DFT results

compound & symmetry & method & result \\
\hline
Y2ZrCu4Si4 & Immm & r2SCAN & V_zz(Y) 2.44 ×10²¹ V/m²; EFG asymmetry parameter η at the Y site 0.35; V_zz(Zr) 4.27 ×10²¹ V/m²; EFG asymmetry parameter η at the Zr site 0.70; magnitude of the Zr quadrupole coupling constant 18.2 MHz; highest nuclear quadrupole resonance frequency of zirconium 5.06 MHz \\
Y6SnSb2 & P-62m & r2SCAN+rVV10 & V_zz(Sn) -12.4 ×10²¹ V/m²; EFG asymmetry parameter η at the Sn site 0.03; V_zz(Sb) 1.62 ×10²¹ V/m²; EFG asymmetry parameter η at the Sb site 0.75; magnitude of the Sb quadrupole coupling constant 21.2 MHz; highest nuclear quadrupole resonance frequency of antimony 5.85 MHz \\
Mg4ZnGa2 & Cmcm & r2SCAN & V_zz(Zn) 4.14 ×10²¹ V/m²; EFG asymmetry parameter η at the Zn site 0.79; magnitude of the Zn quadrupole coupling constant 12.2 MHz; highest nuclear quadrupole resonance frequency of zinc 3.34 MHz; V_zz(Ga) -0.83 ×10²¹ V/m²; EFG asymmetry parameter η at the Ga site 0.17 \\
orthorhombic Pd14NiFe & Amm2 & r2SCAN & V_zz(Fe) -2.97 ×10²¹ V/m²; EFG asymmetry parameter η at the Fe site 0.12; V_zz(Ni) -2.48 ×10²¹ V/m²; EFG asymmetry parameter η at the Ni site 0.62; magnitude of the Ni quadrupole coupling constant 9.71 MHz; highest nuclear quadrupole resonance frequency of nickel 5.16 MHz \\